When Rb2KAg3Sb2 (rubidium potassium silver antimonide) in #166 (biaxial ε∥ = -1%, (10-10) plane) is calculated with evGW@r²SCAN, the calculated band gap is 2.04 eV. When the Ta-Rh-Cu-Ni compound TaRhCu2Ni2 in #44 is calculated with PET-OMat-S (machine-learned potential), the volume is 12.5 Å³ per atom. When the Mn-Fe-Ir compound MnFe11Ir4 in #221 (biaxial ε∥ = -0.8%, (001) plane) is calculated with PET-OMat-S (machine-learned potential), the volume is 12.6 Å³ per atom. We ran OFR2 on HfCo4Al5 in P4/mmm and found that its energy of formation is -0.55 eV per atom. When C18H10Cl2As2 in P21/c is calculated with r²SCAN+D3(BJ), the energy of formation is 0.02 eV per atom. When PbMoO4 in I41/a (at 16 GPa) is calculated with HSE, the mean electron mass is 0.88 electron masses. When Li10SiP2Se12 in P42mc (+1% uniaxial strain along [100]) is calculated with HSE (remark: doubtful), the hole mass (harmonic mean over directions) is 2.596 m_e. When SrMgS2O8 in R-3 is calculated with HSE (remark: doubtful), the hole mass (harmonic mean over directions) is 3.003 m_e.